Computed values

Pt2Ni3Ge2Si3 (space group No. 156) | SevenNet-0 (machine-learned potential) | formation energy: -0.22 eV per atom
titanium tungsten nitride (TiWN) (space group No. 157) | PBE | formation energy: -0.85 eV per atom
VSnS3Se (space group P3m1) | PBE+D3(BJ) | formation energy: -0.58 eV per atom
cadmium manganese telluride (CdMnTe2) (space group No. 156) | PBE (remark: not the ground state) | formation energy: -0.27 eV per atom
lead tin hafnium oxide (Pb2SnHf3O9) (space group No. 164) | MACE-MPA-0 (machine-learned potential) | formation energy: -2.67 eV per atom
scandium nickel nitride (Sc5NiN6) (space group No. 164) | PBEsol | formation energy: -1.65 eV per atom
Ca3GeS (space group No. 74) | MACE-MPA-0 (machine-learned potential) | formation energy: -1.07 eV per atom
Sn3GeSe8 (space group P2/m) | LDA (remark: doubtful: it includes the strain energy of another functional's geometry) | formation energy: -0.27 eV per atom
bismuth selenide (Bi2Se3), 2D form | PET-OMat-S (machine-learned potential) | formation energy: -0.38 eV per atom
Pd4GeSi (space group No. 187) | PBE | formation energy: -0.44 eV per atom
tantalum niobium vanadium oxide (Ta2NbVO10) (space group No. 6) | r2SCAN (remark: doubtful: it includes the strain energy of another functional's geometry) | formation energy: -2.89 eV per atom
rhombohedral LaCuO3 | SevenNet-l3i5 (machine-learned potential) | formation energy: -2.01 eV per atom